DFT results

Task: estimate the RPBE + transition-state theory with a kT/h prefactor result for a regular Si-O bond near the interface of SiO2 on the polar faces of 4H-SiC (0.1 Å into the amorphous SiO2 from interface 1, the Si face, (0001), of 4H-SiC against SiO2, total charge 0, reaction: Si-O + H2 → Si-H + H-O) (remark: one path at one site in one model; the reactants have a lower arrangement; not checked against measurements).
Answer: base-10 logarithm of the zero-point-corrected forward rate in s⁻¹ at 125 °C -0.6 and base-10 logarithm of the zero-point-corrected forward rate in s⁻¹ at 400 °C 5.2

Task: estimate the RPBE + transition-state theory with a kT/h prefactor result for a Si dangling bond (backed by three Si, a centre of the Pb family) near the interface of SiO₂ on (001)-oriented Si (structure model 2) (1.2 Å into the Si from interface 2, total charge 0, reaction: Si• + H2 → Si-H + H) (remark: one path at one site in one model; the released atom ends up bonded, not free; the same calculation in HSE06 missed its lab check).
Answer: base-10 logarithm of the zero-point-corrected forward rate in s⁻¹ at 125 °C 9.7, base-10 logarithm of the zero-point-corrected forward rate in s⁻¹ at 400 °C 11.2, log10(k_rev/s⁻¹) with zero-point energy correction at 125 °C 8.6 and log10(k_rev/s⁻¹) with zero-point energy correction at 400 °C 10.6

Task: estimate the r2SCAN+rVV10 + transition-state theory with a kT/h prefactor result for an O vacancy near the interface of amorphous SiO2 on amorphous InGaZnO4 (5.5 Å into the amorphous SiO2 from interface 1, total charge 0, reaction: Si-Si + H2 → Si-H + H-Si) (remark: one path at one site in one model; may include a change elsewhere in the stack; not checked against measurements).
Answer: base-10 logarithm of the zero-point-corrected forward rate in s⁻¹ at 125 °C -15.9, base-10 logarithm of the zero-point-corrected forward rate in s⁻¹ at 400 °C -3.9, log10(k_rev/s⁻¹) with zero-point energy correction at 125 °C -19.4 and log10(k_rev/s⁻¹) with zero-point energy correction at 400 °C -6.0